2H-MoSe2 (P63/mmc), B on Se's site by G0W0@r²SCAN + r²SCAN+rVV10 relaxation energies (remark: not converged with the cell's size; not checked against measurements) → acceptor level (0/-1) above Ev 0.24 eV
rocksalt MgO, N-for-O substitution adjacent to a B-for-Mg substitution, lowest formation energy configuration for each q by HSE (remark: not checked against measurements) → transition level (0/-2) above Ev 6.22 eV, linear pressure coefficient of ε(0/-2) − E_VBM 40 meV/GPa, ∂(E_CBM − ε(0/-2))/∂P 25 meV/GPa